First-principles data

compound; symmetry; method; remark; result
Po3TeCl4; Cm; rev-vdW-DF2; -; mean electron effective mass 0.25 electron masses
SiC; Imm2; PBEsol; -; lowest optical phonon at the zone centre (negative if imaginary) 303.0 cm⁻¹
Mg2In; P-62m; rSCAN; doubtful; density of states within about 0.2 eV of the Fermi level 0.287 states/eV per atom
Ti2RuZn; P4/mmm; HSEsol; -; computed band gap 0.00 eV